DFT results

## (0001)-oriented β-Si₃N₄ with 6.0 NH₂ and 6.0 NH surface species per nm², band of the antisymmetric N-H stretch of hydrogen-bonded NH2 bonded to Ru and Si (one mode per cell) at the reacting site after the step Ru(chd)(CO)3 → Ru(chd)(CO)2* + CO (chd = 1,3-cyclohexadiene), 1.5 nm² cell
DFT (PBEsol) results
remark: not checked against measurements; the product may have lower forms
infrared intensity (per cell, field normal to the surface): 0.0 km/mol

## α-cristobalite SiO2(101) with 4.9 single silanols per nm², band of the antisymmetric N-C stretch of CH3 bonded to N (mixed with the rock of CH3 bonded to N; 2 modes per cell) at the reacting site after the step O-SiMe3* + Sn(NMe2)4 → O-Sn(NMe2)3* + SiMe3(NMe2) (earlier: SiMe3(NMe2) binds at O-H and loses NMe2 as HNMe2), 1.6 nm² cell
r2SCAN+rVV10 results
remark: not checked against measurements; the product may have lower forms
infrared intensity (per cell, field normal to the surface): 58 km/mol